Simulation summary

PBE predicts that the point defect Ta_Nb (q = 0) in monoclinic TaNbO5 (space group P2_1/m, No. 11) (28-atom cell) has an average outward breathing displacement of the defect's nearest neighbours of -0.003 Å and a max. displacement of host atoms of 0.042 Å.